Calculated properties

crystal	case	theory	WBI of the Ga–N bond to the leaving group	IAO-derived charge of the gallium center [e]	IAO partial charge of the leaving nitrogen atom [e]
second transition state in the aqueous cleavage of the Ga-N bond of GaCl2(H2O)-NHGa(OH)2(H2O) (a cluster model of GaN) by H2O2 (keeping its O-O bond)	3 further explicit waters, etchant at 1 mol/L, a path on which the metal first binds the new group; at this point: Ga-N breaks	ωB97M-V/SMD//B3LYP-D4	0.19	1.00	-0.97